We ran HSE06 hybrid DFT on ScGaO3 (#12) and found that its least vertical distance from the electrons' band to the next, near its edge, in HSE06, up to 5 eV is 0.67 eV.
We ran r2SCAN+rVV10 on NiCrTe4 (#10) and found that its density is 6.98 g/cm³, its energy above competing phases is 22 meV/atom, its cohesive energy is 3.38 eV/atom and its states at Fermi level is 0.34 per eV per atom.